Calculated properties

r²SCAN gives GaMnPd2 [#225] (pressure: 20 GPa) (remark: doubtful: the average over energy may be far from the value at the Fermi level itself, and can even change the other way) an electronic DOS in a window of about ±0.2 eV centered on the Fermi energy of 0.407 states/eV per atom and a spin polarization near the Fermi level of -19.92 %. PBEsol predicts that Cu2Ag2O3 [#141] (pressure: 3 GPa) has a computed energy band gap of 0.00 eV. As measured, Cu2Ag2O3 (I41/amd) has an optical gap of 2.2 eV (direct, RF sputtered film). PBEsol predicts that La3AsS3 [#11] (under uniaxial strain of -1.6% in the [001] direction) has a strain energy of 1.689 meV/atom and a σ_uniaxial (tensile > 0) of -1.207 GPa. HSE06 gives Ni3Cu3Co2 [#6] (remark: doubtful: the cell isn't fully relaxed) an electronic DOS in a window of about ±0.2 eV centered on the Fermi energy of 0.266 states/eV per atom, a spin polarization near the Fermi level of -17.52 % and a largest on-site spin moment of 2.362 Bohr magnetons. PBEsol gives Al4Co5 [#139] (biaxial ε∥ = -4.5%, (001) plane) a computed energy band gap of 0.00 eV. PET-OMAD-S (machine-learned potential) predicts that CuPdCa3 [#11] has a ΔHf of -0.33 eV/atom. PET-OMat-S (machine-learned potential) predicts that Au2MgGeS4 [Pmn21] (remark: without LO-TO splitting) has a highest Γ-point phonon frequency of 364 cm^-1. SOGGA11 predicts that NiCo3Fe4 [#139] (with the lattice vectors of Fe4Ir3Ni) has an electronic DOS in a window of about ±0.2 eV centered on the Fermi energy of 1.275 states/eV per atom, a spin polarization near the Fermi level of -62.48 % and a largest on-site spin moment of 2.598 Bohr magnetons. SevenNet-0 (machine-learned potential) gives NiO2 [#136] (remark: doubtful: it includes the strain energy of another functional's geometry) a total-energy difference E − E_P-3m1 of 183.0 meV/atom. PBEsol gives Ac2CaO4 [#139] a mass per unit volume of 7.946 g cm⁻³, a mean distance to the closest neighbouring atom of 2.231 Å, a lattice parameter along the a axis of 4.272 Å, a c of 12.79 Å and a mean Ca-site bond distance (CN = 4) of 2.136 Å. LDA predicts that Heusler SnPd2Mn has a ΔHf of -0.27 eV/atom. SevenNet-l3i5 (machine-learned potential) predicts that BaNi2Ga5 [Immm] has a lowest ω_opt(Γ) (< 0 if imaginary) of -38.24 cm^-1. r²SCAN gives Rh2Cu2WNb [#44] a mass per unit volume of 12.00 g cm⁻³, a mean distance to the closest neighbouring atom of 2.545 Å, a lattice parameter along the a axis of 4.715 Å, a cell parameter along the b axis of 5.163 Å, a c of 6.931 Å and a mean Cu-site bond distance (CN = 6) of 2.427 Å. HSE06 predicts that Hf6ZnBi2 [P-62m] has an elastic stiffness constant C33 of 152.9 GPa, an elastic stiffness constant C44 of 74.40 GPa, a VRH Poisson's ratio of 0.267, a longitudinal wave speed cL in a polycrystal of 3.899 km s⁻¹, an aggregate shear-wave velocity VS of 2.197 km s⁻¹ and a θD from elastic constants of 259.9 K. SevenNet-0 (machine-learned potential) predicts that Al7Ni3Pt2Co2 [#123] (biaxial ε∥ = +1%, (001) plane) has a strain energy of 0.660 meV/atom and a ⟨σ∥⟩ (tension positive) of 0.796 GPa. PBEsol+U predicts that Sr2UMgO6 [Fm-3m] has a B0 of 120 GPa. r²SCAN gives Pt5Re [#189] a mass per unit volume of 21.19 g cm⁻³, a mean distance to the closest neighbouring atom of 2.717 Å, a lattice parameter along the a axis of 4.774 Å, a c of 4.611 Å and a mean Re-site bond distance (CN = 12) of 2.766 Å. MACE-MPA-0 (machine-learned potential) gives In4Ga3As4Sb3 [#160] (biaxial ε∥ = +1%, (0001) plane) an average volume per atom of 30.2 Å3/atom. HSE06 predicts that Al5Ga2P4As3 [#160] has a lattice parameter along the a axis of 3.929 Å, a c of 67.37 Å, a mass per unit volume of 3.446 g cm⁻³, a mean distance to the closest neighbouring atom of 2.390 Å, a minimum first-shell distance around As of 2.425 Å and a largest As–ligand distance in the first coordination shell of 2.456 Å. sX-LDA gives Ga6NP5 [#156] (biaxial ε∥ = +1%, (0001) plane) (remark: doubtful: the gap is so narrow that the bands may be crossed or inverted) a computed energy band gap of 0.11 eV. AM05 gives CoScBC [#26] an electronic DOS in a window of about ±0.4 eV centered on the Fermi energy of 0.615 states/eV per atom. r2SCAN+D3(BJ) predicts that Al2ZnS4 [#164] has a hole effective mass mh* harmonically averaged over directions of 0.556 m_0. r²SCAN gives Al12PtNi [#2] a mass per unit volume of 4.537 g cm⁻³, a mean distance to the closest neighbouring atom of 2.654 Å, a lattice parameter along the a axis of 4.789 Å, a cell parameter along the b axis of 5.645 Å, a c of 8.665 Å and a mean Al-site bond distance (CN = 12) of 2.789 Å. PET-MAD-S 1.6 (machine-learned potential) gives a sheet of B2NSb (+2.25% biaxial strain in its plane) a strain energy of 10.34 meV/atom and a mean in-plane 2D stress (positive = tensile) of 2.174 N/m. SevenNet-l3i5 (machine-learned potential) gives RhSrBaH5 [#44] a B0 of 40 GPa. HISS predicts that CSe2 [#136] (pressure: 2 GPa) has a computed energy band gap of 2.62 eV. HISS predicts that AgMnTiSe4 [Imma] has a largest on-site spin moment of 4.185 Bohr magnetons. PET-OMAD-S (machine-learned potential) predicts that Li3PSe4 [#121] has a G_VRH of 7.79 GPa, a Young's modulus E in the Hill approximation of 21.47 GPa, an elastic stiffness constant C11 of 38.41 GPa, an elastic stiffness constant C12 of 24.34 GPa, an elastic stiffness constant C13 of 27.01 GPa and an elastic stiffness constant C33 of 31.01 GPa. r²SCAN predicts that GeSc2S4 [#119] has an effective mass of electrons of 0.49 m_0. WC predicts that Ag4NiIn3 [P2/m] (+1% biaxial strain in the (100) plane) has an electronic DOS in a window of about ±0.2 eV centered on the Fermi energy of 0.348 states/eV per atom. MACE-MPA-0 (machine-learned potential) predicts that Pd5Mn2Si [#55] (remark: not the ground state; without LO-TO splitting) has a highest Γ-point phonon frequency of 286 cm^-1. r2SCAN+D3(BJ) predicts that RuCuI6 [#12] has an electronic DOS in a window of about ±0.2 eV centered on the Fermi energy of 1.008 states/eV per atom.